Simulation summary

B/P co-doped amorphous silica (3 B and 2 P per 14 Si, Si$_{28}$B$_6$P$_4$O$_{75}$ supercell), reaction P-O + H2O → P-OH + H-O of one molecule with one P-O bond, one reaction site chosen for a low transition state: 1.58 Å bond, attacked P 4-fold coordinated by O, leaving O linked to 1 P and 1 Si at 131° from the bond by r²SCAN+rVV10 (remark: not checked against measurements; the glass is a bond-switching model; other bonds change too) => pre-reactive complex energy relative to the separated reactants (free molecule and empty glass) -0.59 eV
gaseous RuBr2(CO)3, name: dibromotricarbonylruthenium by PBE0-D3(BJ)//ωB97X-D3(BJ) (remark: not checked against measurements) => vertical ionization potential 9.15 eV, adiabatic IP 8.81 eV, vertical EA 2.41 eV, adiabatic electron affinity 2.87 eV, VDE (anion) 3.21 eV